DFT results

According to r2SCAN+rVV10, a parallel bilayer of H-MoTe2 midway between AbA BcB and AbA CaC stacking (sites lettered from the bottom, anions in capitals) (remark: not checked against measurements) has an energy relative to AbA BcB stacking of 18.40 meV per unit cell and an interlayer spacing between the facing atomic planes of 3.704 Å.

According to RPBE//rev-vdW-DF2, the decomposition AlCl3* → AlCl2* + Cl* over Al-terminated γ-TiAl(110) has an activation barrier from the adsorbed reactant of 0.25 eV and an energy of the transition state relative to the gas-phase reactant of -0.97 eV.

At the r2SCAN+rVV10 level, a supported Rh cluster of 6 atoms on α-SiO2(101) (cristobalite) with 4.9 single SiOH/nm² (lowest heaped or upright form) (remark: may include a change of the surface itself) shows a shortest Rh-Rh distance within the cluster of 2.49 Å, a shortest distance to a surface O atom of 2.30 Å, a net Bader charge on the cluster of 0.16 e, a net Hirshfeld spin moment on the cluster of 9.7 μB and an adhesion energy against the free cluster frozen in this shape (positive if bound) of 2.01 eV.

At the transition-state theory on optB88-vdW//r2SCAN+rVV10 level, the reaction O-H* + RuCp2 → O-Ru(C5H5)* + CpH (RuCp2 = bis(cyclopentadienyl)ruthenium) on OH-terminated amorphous HfO2 (6.7 OH nm⁻²) (1.19 nm² cell, gas at 10 Pa) (remark: not checked against measurements; one patch of a glass that a learned potential made) shows a Arrhenius activation energy of desorption of the gaseous product (250 °C) of 1.18 eV and a log10 of the rate constant of desorption of the gaseous product in s⁻¹ (250 °C) of 6.7.